Computed values

## MoRu5 [Cmmm], pressure: 3 GPa
DFT-r2SCAN results
volume: 13.8 Å³/atom

## W3Pt [Pm-3n]
TM results
volume: 15.6 Å³/atom

## Ba2Fe2O7 [Fd-3m]
DFT-PBEsol results
volume: 12.8 Å³/atom

## YGaPbSi [P4/mmm]
r²SCAN+SOC results
volume: 22.2 Å³/atom